DFT results

(0001) hexagonal trisodium phosphide surface, d_slab = 17.5 Å by GGA-PBEsol -> surface energy 0.4 J/m²
SnPtS4 in C2/m, monoclinic by HSE06@PBE -> calculated smallest direct gap 2.091 eV
Zr2S2TeSe, sheet by GGA-PBE -> ionization potential 5.0 eV
TaFeSb in I-4m2, tetragonal, neutral Ta vacancy defect, -0.5% biaxial strain in the (001) plane of the ordered structure, 24-atom supercell, referenced to the pure elements by TPSS (remark: doubtful: it includes the strain energy of another functional's geometry) -> formation energy 3.1 eV
CaGa2Sb2 in R-3m, rhombohedral, neutral Ga vacancy defect, supercell of 35 atoms by revPBE -> density of states within about 0.4 eV of the Fermi level 0.240 states/eV per atom
(0001) Ni2In3 surface in P-3m1, trigonal, d_slab = 15.8 Å by GGA-PBEsol -> surface energy 1.2 J/m²
(1 0 0) rutile vanadium(IV) oxide surface in P4_2/mnm, tetragonal, d_slab = 11.3 Å by GGA-PBEsol -> density of states within about 0.2 eV of the Fermi level 0.472 states/eV per atom, spin polarisation near the Fermi level 79.55 %, largest spin moment on one atom 0.975 μB
Bi2InSbS2Te4, neutral Bi-on-Te antisite (site 4 of 4) in a sheet, supercell of 20 atoms by GGA-PBEsol (remark: doubtful) -> net spin moment of the cell 0.326 μB, largest spin moment on one atom 0.057 μB
(10-10) wurtzite indium monoarsenide surface, d_slab = 7.5 Å by WC -> ionization potential 4.9 eV [measured: InAs (F-43m): ionisation energy 5.3 eV (photoemission threshold)]
(1 0 0) SrCu2O3 surface in Pmmn, orthorhombic, d_slab = 8.0 Å by GGA-PBE -> work function 4.2 eV
YSc2Al2N5 in C2/m, monoclinic by GGA-PBE -> volume 11 Å³ per atom
2H-zinc monosulfide, neutral Zn vacancy defect, supercell of 36 atoms by GGA-PBE -> mean outward shift of the defect site's first shell of neighbours -0.012 Å, largest shift of a host atom 0.071 Å
IrPt2Ni5Si8 in Pm, neutral Pt-on-Ni antisite (site 4 of 5), 32-atom cell, from the pure elements by DFT-LDA (remark: doubtful: it includes the strain energy of another functional's geometry) -> formation energy -0.3 eV
RuNiAl2 in P4/mmm, (110) surface, 6.3 Å film by DFT-LDA -> work function 5.1 eV
(0001) AuAg2 surface in P-3m1, trigonal, d_slab = 14.5 Å by GGA-PBE -> mean distance to the nearest neighbour 2.921 Å, distance between the film's outermost nuclei 11.92 Å, shortest distance between two atoms 2.898 Å
Cs2AgBiF6 in Fm-3m, cubic, substitutional Pb impurity at the Ag site, 1/4 substitution by PBE0 -> calculated widest gap near the Fermi level 3.358 eV, largest spin moment on one atom 0.109 μB